r2SCAN predicts that a-InGaZnO$_4$ with interstitial H (charge -1 (hydroxyl), O–Ga bond lengths 1.91 and 2.12 Å, H to next O 2.15 Å) (remark: a learned potential made the glass; this method's wavenumbers just missed their lab check) has a ν_O-H (harmonic) of 3692 1/cm, a R_O-H of 0.967 Å and a Bader charge on H of 0.58 e.